We ran vdW-DF-cx on a nanosheet of ordered W0.5Mo0.5SSe (remark: doubtful) and found that its E_vac − E_CBM is 3.89 eV.

When trigonal Cu4Ag5 (space group No. 157) is calculated with HSE06, the density of states N(E) averaged over approximately E_F ± 0.2 eV is 0.201 states/eV per atom.

We ran HSE06 on triclinic In12C2PN3 (space group No. 1) and found that its calculated E_g is 0.00 eV.

We ran HSE06 on monoclinic VCaRbI4Cl2 (space group No. 5) and found that its largest single-site spin moment (m_max) is 1.956 Bohr magnetons.

We ran r2SCAN+rVV10 on the (110) surface of tetragonal InNb8 (space group No. 139) (13.9 Å thick) and found that its density of states N(E) averaged over approximately E_F ± 0.2 eV is 1.077 states/eV per atom.

When a film, in (100) orientation, of NiIrSrSb2 (slab thickness of about 11 Å, indexed in the ordered cell, Ir atoms nearest the surface replaced with Rh) is calculated with TM, the calculated E_g is 0.00 eV.

We ran LDA on Fe5Al8 (space group I-43m) and found that its density of states N(E) averaged over approximately E_F ± 0.4 eV is 0.607 states/eV per atom, its spin polarization near E_F is -44.94 % and its largest single-site spin moment (m_max) is 1.648 Bohr magnetons.

We ran optB88-vdW on orthorhombic Co4BC (space group No. 43) (remark: doubtful: it includes the strain energy of another functional's geometry) and found that its ΔE_mix vs. Pnnm Co2C and Pnnm Co2B is 28.04 meV/atom.

We ran HLE17 on tetragonal ordered Sr0.5Ca0.5Pb2SnTe4 (space group No. 139) and found that its electron band mass is 0.27 m_e.

When Mo8Cr (space group I4/mmm) is calculated with r2SCAN+rVV10, the density of states N(E) averaged over approximately E_F ± 0.4 eV is 0.625 states/eV per atom.

We ran r2SCAN+rVV10 on a neutral interstitial F atom in zincblende zinc polonide (32-atom simulation cell, Zn-rich chemical potentials) and found that its defect formation enthalpy ΔH_f is -2.30 eV.

When a Zn-on-In substitution in orthorhombic ordered In0.25Al0.75P0.25As0.75 (space group No. 25) (on 1 of 4 sublattice sites) is calculated with r2SCAN, the cell parameter a is 4.008 Å, the b-axis length is 4.011 Å, the c is 11.53 Å, the mean distance between the dopant and its 4 nearest neighbours is 2.458 Å and the atomic volume change ΔΩ/Ω_0 is -1.483 %.